Computed values

With r2SCAN, we obtain for amorphous TaB2 (without spin, neighbours within 0.45 Å of the summed covalent radii) (remark: a learned potential made the glass) an average B-B CN of 2.96, an average number of Ta neighbors per B atom of 5.08, an average number of B neighbors per Ta atom of 10.17 and an average Ta-Ta CN of 7.32.